First-principles data

compound; symmetry; method; result
Ca5Ni17Ge8; Amm2, #38; r2SCAN meta-GGA; net spin moment 0.00 μB per atom
Ba3Pt4Bi4; Immm, #71; r2SCAN meta-GGA; volume per atom 29.6 A^3/atom
Sc8FeCu2; C2/m, #12; revTPSS; net spin moment 0.00 μB per atom
ZnInAlO4; Cmcm, #63; r2SCAN meta-GGA; net spin moment 0.00 μB per atom